Computed values

According to r²SCAN+D4+SOC, Ba3SrZnAu in Pmm2 has a density of states within about 0.4 eV of the Fermi energy of 1.116 states/eV per atom.

According to vdW-DF3-opt1, TiMo3S2Se6 in P3m1 (-4.5% biaxial strain in the (0001) plane, other dimensions held) has a density of states within about 0.4 eV of the Fermi energy of 0.234 states/eV per atom.

According to DFT (PBEsol), NbVRh2Pt2Zn2 in C222 (remark: doubtful: it relaxed to a cell whose proportions differ from the given one's by over 8%) has a density of states within about 0.4 eV of the Fermi energy of 0.608 states/eV per atom, a spin polarisation in the vicinity of the Fermi level of 24.14 %, a G_Hill of 85.71 GPa, a VRH-averaged elastic modulus E of 229.2 GPa, a highest Γ-point phonon frequency of the simulation cell of 264.1 cm^-1 and a highest spin magnetic moment among all atomic sites of 0.505 μB.

According to DFT (r2SCAN), HfPt4Se9Te in P3m1 has a density of states within about 0.4 eV of the Fermi energy of 0.206 states/eV per atom.